rhombohedral SnPbSe2Te in R3m, #160, isolated sheet, 1 monolayer
functional: rev-vdW-DF2
average DOS within approximately ±0.2 eV of the Fermi level: 0.443 states/eV per atom

tetragonal SnGeO2 in P4/nmm, #129, neutral Sn on the Ge site, vs. pure elements, 32 atoms/cell
functional: PET-OMat-S (machine-learned potential)
remark: doubtful: it includes the strain energy of another functional's geometry
formation energy: -0.45 eV

wurtzite CdTe in P63mc, #186, (10-10) surface, t_film = 16.2 Å
functional: HSE06@PBE
electron affinity: 4.02 eV
experiment: CdTe (cubic, F-43m): electron affinity 4.28 eV

hexagonal BiTeCl in P63mc, #186, neutral Bi on the Te site, (0001) biaxial strain ε = -1% (indexed on the ordered crystal's axes), 24 atoms per cell, elemental reference states
functional: PBEsol+D3
remark: doubtful: it includes the strain energy of another functional's geometry
formation energy: 1.35 eV

trigonal LuLaO3 in P3m1, #156, (11-20) surface, t_film = 3.8 Å
functional: PBE+D3
remark: doubtful: it includes the strain energy of another functional's geometry
specific surface energy: 1.14 J/m²

trigonal Te in P3121, #152, (0001) surface, t_film = 9.9 Å
functional: r²SCAN
E_vac − E_F: 4.65 eV
experiment: Te (A8, P3121): work function 4.76 eV (photoelectric)

TiPt3Si4 in Pm
functional: r²SCAN
lattice parameter along the a axis: 5.543 angstrom
unit cell dimension b: 3.563 angstrom
unit-cell parameter c: 6.193 angstrom

L11 CuNi in R-3m, #166, (11-20) surface, t_film = 6.2 Å
functional: r²SCAN
remark: doubtful
E_vac − E_F: 4.46 eV

Sc2GaAlO6 in R3, neutral Ga-on-Sc antisite (site 1 of 2), 40-atom cell, from the pure elements
functional: PBEsol
formation energy: 4.08 eV

Hf3Ti3N4O6 in Amm2
functional: PBE
theoretical maximum bandgap in the neighbourhood of the Fermi energy: 1.943 eV
theoretical E_gap (HOMO-LUMO): 1.943 eV

2H-WSe2, neutral W vacancy, supercell of 24 atoms, under tungsten-rich conditions
functional: PET-OMat-S+D3(BJ) (machine-learned potential)
formation energy: 4.43 eV

tetragonal NbTi2N3 in I4/mmm, #139, Mo incorporated on the Nb sublattice, 1 in every 5 substituted
functional: PBE
remark: doubtful: it includes the strain energy of another functional's geometry
substitution energy E_sub: 1.62 eV

Si3H, neutral Si vacancy (site 3 of 3) in a sheet, 32-atom host supercell
functional: r²SCAN
remark: doubtful
M_tot per cell: 0.197 Bohr magnetons
maximum local spin moment: 0.014 Bohr magnetons

tetragonal ZnLaSbO in P4/nmm, #129, neutral Sb vacancy, vs. pure elements, 32 atoms/cell
functional: PBE
remark: doubtful
formation energy: 1.45 eV

trigonal CuAu2 in P-3m1, #164, (0001) surface, t_film = 6.7 Å
functional: PBE
specific surface energy: 0.61 J/m²

trigonal MoTaS3Se in P3m1, #156, Re incorporated on the Mo sublattice, 1 in every 4 substituted
functional: PBE+D3(BJ)
average DOS within approximately ±0.4 eV of the Fermi level: 0.451 states/eV per atom

tetragonal NiCuSrAs2 in I-4m2, #119, Bi incorporated on the As sublattice, 1 in every 10 substituted
functional: r²SCAN
remark: doubtful: it includes the strain energy of another functional's geometry
substitution energy E_sub: 1.02 eV

orthorhombic GaSc2N3 in Immm, #71, (010) surface, t_film = 6.7 Å
functional: PBEsol
ionization potential (IP): 4.10 eV

trigonal Zn2BeS2Se in P3m1, #156, (11-20) surface, t_film = 5.6 Å
functional: PW91
ionization potential (IP): 6.03 eV

MnS2 in Pa-3, (001) surface, 5.4 Å film
functional: SevenNet-0 (machine-learned potential)
specific surface energy: 0.60 J/m²

monoclinic Ga2InN3 in Cm, #8
functional: PBEsol
theoretical band gap E_g: 0.71 eV

monoclinic HfSSe in P21/m, #11, isolated sheet, 3-layer slab
functional: PBE+rVV10L
orientationally averaged effective hole mass (harmonic average): 0.207 m_e

trigonal Ga2NAs in P3m1, #156
functional: r²SCAN
atomic volume: 16.7 A^3/atom

monoclinic SnGeS2Se2 in Pm, #6, Bi incorporated on the Ge sublattice, 1 in every 4 substituted
functional: PBE+D3(BJ)
lattice parameter along the a axis: 5.855 angstrom
unit cell dimension b: 3.694 angstrom
unit-cell parameter c: 6.388 angstrom
average of the 6 shortest interatomic distances from the doping site: 2.793 angstrom
per-atom volume change ΔV/V_0: 2.647 %